crystal  symmetry  system  method  result
barium orthovanadate  R-3m, No. 166  (0001) facet  the study of adsorption in HSE06+D4 (starting from r2SCAN's structures)  adsorption energy of H2O by HSE06+D4 -0.84 eV
zirconium germanate  I41/a, No. 88  (001) facet, slab: large  the study of adsorption in HSE06+D4 (starting from r2SCAN's structures)  adsorption energy of H2O by HSE06+D4 -1.00 eV; adsorption energy of NH3 by HSE06+D4 -1.13 eV; adsorption energy of H2O less that of NH3 by HSE06+D4 0.13 eV
lithium lanthanum tungstate  P-1, No. 2  (100) facet  the study of adsorption in HSE06+D4 (starting from r2SCAN's structures)  adsorption energy of H2O by HSE06+D4 -1.00 eV; adsorption energy of NH3 by HSE06+D4 -0.96 eV; adsorption energy of H2O less that of NH3 by HSE06+D4 -0.04 eV
tristrontium aluminate  I4/mmm, No. 139  (001) facet  the study of adsorption in HSE06+D4 (starting from r2SCAN's structures)  adsorption energy of H2O by HSE06+D4 -0.78 eV